Simulation summary

ordered In0.4Ga0.2Al0.4Sb (space group Cm, no. 8); mBJ; hole mass (harmonic mean over directions) 0.132 m_e
HfGeO4 (space group Cmmm, no. 65); PW91; hole mass (harmonic mean over directions) 1.668 m_e
YSc4In2N7 (space group Cm), +2.4% uniaxial strain along [010]; PBEsol; hole mass (harmonic mean over directions) 0.453 m_e; energy relative to the unstrained cell 6.738 meV/atom; uniaxial stress, positive in tension 7.469 GPa
Pb2ZrSnO6 (space group P4mm); AM05; hole mass (harmonic mean over directions) 1.110 m_e
ReVS3Te (space group Pmn21, no. 31); PBE+D3(BJ) (remark: doubtful: the gap is so narrow that the bands may be inverted); hole mass (harmonic mean over directions) 1.369 m_e
Ca2OI2 (space group Cmmm); revPBE (remark: doubtful); hole mass (harmonic mean over directions) 0.518 m_e
t-HfO2, -2.4% equibiaxial strain in (100); PBEsol (remark: doubtful); hole mass (harmonic mean over directions) 1.374 m_e
ordered Mg0.5Cd0.5Te (space group P3m1, no. 156), +0.75% equibiaxial strain in (0001); r2SCAN; hole mass (harmonic mean over directions) 0.421 m_e